DFT results

gaseous As(OMe)2⁻ (singlet, anion of: dimethoxoarsenic) was studied in ωB97X-D3(BJ), where its energy of zero-point vibrations equals 2.251 eV.
gaseous CuCp(PF3) (name: (cyclopentadienyl)(trifluorophosphine)copper) was studied in ωB97X-D3(BJ), where its energy of zero-point vibrations equals 2.582 eV.
gaseous MoF4(OH)⁺ (singlet, cation of: tetrafluoro(hydroxo)molybdenum) was studied in ωB97X-D3(BJ) (remark: a structure keeps a stray imaginary mode), where its energy of zero-point vibrations equals 0.593 eV and its max. harmonic vib. freq. equals 3706 cm-1.
Within ωB97X-D3(BJ), gaseous Mo(CO)4(NMe3)⁺ (doublet, rearranged, cation of: tetracarbonyl(trimethylamine)molybdenum) is found to have an energy of zero-point vibrations of 4.267 eV.
Within ωB97X-D3(BJ), gaseous POF2⁻ (singlet, anion of: difluorooxophosphorus) is found to have an energy of zero-point vibrations of 0.227 eV.
gaseous Ge(vinyl)3⁻ (singlet, anion of: trivinylgermanium) was studied in ωB97X-D3(BJ), where its energy of zero-point vibrations equals 3.392 eV.
gaseous P(O)H2⁻ (singlet, anion of: dihydridooxophosphorus) was studied in ωB97X-D3(BJ), where its energy of zero-point vibrations equals 0.502 eV.
gaseous MoCpCl(CO)2⁻ (doublet, anion of: dicarbonylchloro(cyclopentadienyl)molybdenum) was studied in ωB97X-D3(BJ), where its energy of zero-point vibrations equals 2.771 eV.